First-principles data

1. cubic TiMn$_4$Al (F$\bar{4}$3m), -3% (111) biaxial strain: rSCAN DOS near E$_F$ (about ±0.2 eV) 1.122 states/eV per atom, ΔE vs. the undeformed cell 24.92 meV atom⁻¹, average in-plane normal stress (+ tensile, − compressive) -11.50 GPa
2. tetragonal BaZnCd$_6$ (P4/mmm), ε$_{biax}$ = +2% in the (110) plane, all other strains zero: DFT (PBEsol) DOS near E$_F$ (about ±0.2 eV) 0.482 states/eV per atom, ΔE vs. the undeformed cell 6.328 meV atom⁻¹, average in-plane normal stress (+ tensile, − compressive) 1.908 GPa
3. NbWMoSe6 (Cm), -3% biaxial strain in the (010) plane, other dimensions held: r²SCAN+D3(BJ) DOS near E$_F$ (about ±0.2 eV) 0.398 states/eV per atom, ΔE vs. the undeformed cell 17.01 meV atom⁻¹, average in-plane normal stress (+ tensile, − compressive) -4.740 GPa
4. rhombohedral WAl$_5$ (R32): DFT (r2SCAN) DOS near E$_F$ (about ±0.2 eV) 0.250 states/eV per atom
5. cubic Y$_3$Tl (Pm$\bar{3}$m), ε$_{biax}$ = +1.5% in the (111) plane, all other strains zero: DFT (LDA) DOS near E$_F$ (about ±0.2 eV) 1.534 states/eV per atom, average Fermi velocity 2.218 10⁵ m/s, ΔE vs. the undeformed cell 4.840 meV atom⁻¹, average in-plane normal stress (+ tensile, − compressive) 1.824 GPa
6. tetragonal BaLaTi$_2$O$_6$ (P4/mmm): rSCAN DOS near E$_F$ (about ±0.2 eV) 0.275 states/eV per atom
7. monoclinic Zr$_2$TaTe$_6$ (C2/m): rev-vdW-DF2 DOS near E$_F$ (about ±0.2 eV) 0.480 states/eV per atom
8. monoclinic ZrSnSSe$_3$ (Cm), -0.8% (100) biaxial strain: r²SCAN+D3(BJ) DOS near E$_F$ (about ±0.2 eV) 0.137 states/eV per atom, ΔE vs. the undeformed cell 1.207 meV atom⁻¹, average in-plane normal stress (+ tensile, − compressive) -0.999 GPa